| Formula | Space group | System | Theory | Remark | Result |
|---|---|---|---|---|---|
| wurtzite GaN | P63mc | Os on Ga's site, in its lowest form at each charge | HSEsol | not checked against measurements | transition level ε(+/0) measured from the VBM 2.88 eV; pressure coefficient of the energy separation from the VBM up to the (+1/0) level 0 meV/GPa; pressure coefficient of the energy separation from the (+1/0) level up to the CBM 36 meV/GPa |
| calcium difluoride | Fm-3m, no. 225 | La_Ca, spin magnetic moments of 0 and 1 μB in charge states -1 and -2, respectively | r2SCAN | one charge would lose its carrier to a band; this method missed its lab check | transition level ε(−/2−) measured from the VBM 8.21 eV; transition level ε(−/2−) measured down from the CBM -0.18 eV |
| monoclinic gallia | - | Zn_Ga, Ga site in a shell of 4 O, mean radius 1.84 Å, charge states +1 and 0 with net moments of 2 μB and 1 μB respectively, the 0 state being metastable | HSE06 | - | transition level ε(+/0) measured from the VBM 0.70 eV; transition level ε(+/0) measured down from the CBM 3.51 eV |
| magnesium aluminum oxide spinel | Fd-3m, no. 227 | Ce_Al | DD-RSH-CAM | less sure for a partly filled d or f shell; a charge may not be stable; the host's gap may be too wide; not checked against measurements | transition level ε(−/2−) measured from the VBM 9.03 eV; transition level ε(−/2−) measured down from the CBM 0.21 eV |
| elemental silicon | - | Cr_i–Al_Si complex, minimum-energy configuration at every charge state | DD-r2SCAN | - | transition level ε(+/0) measured from the VBM 0.27 eV; pressure coefficient of the energy separation from the VBM up to the (+1/0) level 1 meV/GPa; pressure coefficient of the energy separation from the (+1/0) level up to the CBM -18 meV/GPa |
| MgO | Fm-3m | Na on Mg's site next to Na on Mg's site, in its lowest form at each charge | DD-r2SCAN | the pair may not be bound; not checked against measurements | transition level ε(−/2−) measured from the VBM 2.06 eV; pressure coefficient of the energy separation from the VBM up to the (-1/-2) level 7 meV/GPa; pressure coefficient of the energy separation from the (-1/-2) level up to the CBM 58 meV/GPa |
| α-aluminium oxide | - | La_Al–Ga_Al complex, minimum-energy configuration at every charge state | HSE06 | its two charges lie on unlike sites or axes; not checked against measurements | transition level ε(+/0) measured from the VBM 0.84 eV; pressure coefficient of the energy separation from the VBM up to the (+1/0) level -3 meV/GPa; pressure coefficient of the energy separation from the (+1/0) level up to the CBM 55 meV/GPa |
| monoclinic zirconium oxide | - | Cl_O, O site with 3 Zr ligands, mean bond length 2.09 Å, net spin moment 0 μB when the charge is +1 and 1 μB when it is 0 | HSE06 | - | transition level ε(+/0) measured from the VBM 4.89 eV; transition level ε(+/0) measured down from the CBM 0.40 eV |
| MgZn3Se4 | P-43m | Ga on Zn's site, an ordered alloy | HSE06 + a hydrogenic model with r2SCAN's band mass | the host's gap may be too narrow; this method missed its lab check | transition level ε(+/0) measured from the VBM 2.61 eV; transition level ε(+/0) measured down from the CBM 0.03 eV |
| substitutional Y–Te vacancy complex, with Y at the Mo site, in freestanding monolayer 2H-MoTe2 | - | - | r2SCAN+rVV10 with spin–orbit coupling | such values missed their lab check | transition level ε(+/0) measured from the VBM -0.26 eV; transition level ε(+/0) measured down from the CBM 1.30 eV; Fermi-level position of the +1/0 charge-state transition, with the vacuum level as zero -5.21 eV; transition level ε(0/−) measured from the VBM 0.43 eV; transition level ε(0/−) measured down from the CBM 0.61 eV; Fermi-level position of the 0/-1 charge-state transition, with the vacuum level as zero -4.52 eV |
| interstitial Sn atom in organosilicate glass (SiCOH) with one methyl per three Si atoms | - | averaged over cells with only the lowest-energy site of each counted | r2SCAN | not checked against measurements; the glass is a bond-switching model | transition level ε(2+/+) measured from the VBM 2.06 eV; transition level ε(+/0) measured from the VBM 2.92 eV |
| aluminium antimonide | - | K_Al | HSE06 | spin-orbit coupling matters here, and is left out | transition level ε(−/2−) measured from the VBM 0.96 eV; transition level ε(−/2−) measured down from the CBM 0.80 eV |